Computed values

Ag6InF12 in R-3
functional: DFT-r2SCAN
density: 5.83 g/cm³
energy above competing phases: 9 meV/atom
cohesive energy: 3.16 eV/atom

Y4GeS3 in I4/mmm
functional: DFT-r2SCAN
density: 4.88 g/cm³
energy above competing phases: -8 meV/atom
cohesive energy: 5.69 eV/atom
states at Fermi level: 0.31 per eV per atom

PbAl2Br8 in C2/m
functional: r²SCAN+rVV10
density: 3.99 g/cm³
energy above competing phases: 22 meV/atom
cohesive energy: 3.23 eV/atom

LiPd4Bi in C2/m
functional: DFT-r2SCAN
density: 10.96 g/cm³
energy above competing phases: 30 meV/atom
cohesive energy: 3.70 eV/atom
states at Fermi level: 0.36 per eV per atom

ScHf4N4 in I4/m
functional: DFT-r2SCAN
density: 11.66 g/cm³
energy above competing phases: 77 meV/atom
cohesive energy: 7.16 eV/atom
states at Fermi level: 0.32 per eV per atom

K2Zn6O7 in Pnnm, non-spin-polarized
functional: DFT-r2SCAN
density: 4.94 g/cm³
cohesive energy: 3.61 eV/atom

RbTe in P63/mmc
functional: vdW-DF-cx
density: 3.93 g/cm³
energy above competing phases: 41 meV/atom
states at Fermi level: 0.91 per eV per atom

Y6VO12 in R-3
functional: DFT-r2SCAN
density: 5.16 g/cm³
energy above competing phases: 99 meV/atom
cohesive energy: 6.82 eV/atom
states at Fermi level: 0.45 per eV per atom

La2HgS4 in I-42d
functional: DFT-r2SCAN
density: 5.04 g/cm³
energy above competing phases: 83 meV/atom
cohesive energy: 4.66 eV/atom

Ce2Zr2O7 in Fd-3m
functional: DFT-r2SCAN
density: 6.15 g/cm³
energy above competing phases: -40 meV/atom
cohesive energy: 7.33 eV/atom
measured: density = 6.18 g/cm³ (pyrochlore)

BaZr4(AsO4)6 in R-3
functional: DFT-r2SCAN
density: 3.90 g/cm³
energy above competing phases: -14 meV/atom
cohesive energy: 5.48 eV/atom

CdInSbTe in R3m
functional: DFT-r2SCAN
density: 5.61 g/cm³
energy above competing phases: 18 meV/atom
cohesive energy: 2.46 eV/atom

Hf4Os5Al in P4/mmm
functional: DFT-r2SCAN
density: 17.14 g/cm³
energy above competing phases: 9 meV/atom
cohesive energy: 7.67 eV/atom
states at Fermi level: 0.18 per eV per atom

3R-NbS2
functional: r²SCAN+rVV10
density: 4.40 g/cm³
energy above competing phases: 0 meV/atom
measured: density = 4.4 g/cm³ (rhombohedral, 298 K)

AgInGeS4 in I-4
functional: r²SCAN+rVV10
density: 4.40 g/cm³
energy above competing phases: -5 meV/atom
cohesive energy: 3.67 eV/atom

ordered SrSe0.75S0.25 in R-3m
functional: r²SCAN+rVV10
density: 4.35 g/cm³
energy above competing phases: 4 meV/atom
cohesive energy: 4.78 eV/atom